DFT results

- hydroxylated m-HfO₂(001) slab with 7.6 bridge-bonded OH per nm² of surface, F atom (bonded to Xe, and to Hf of the surface) of intact adsorbed XeF2, surface coverage 0.95 nm⁻²: PBEsol ΔSCF on r2SCAN+rVV10 geometries (remark: not checked against measurements; at best metastable, as a reacted form is lower; less sure, as electrons probably drifted into a level that the hole pulls down) core-level F 1s binding-energy shift (relative to F bonded to Xe in gaseous XeF2) -0.88 eV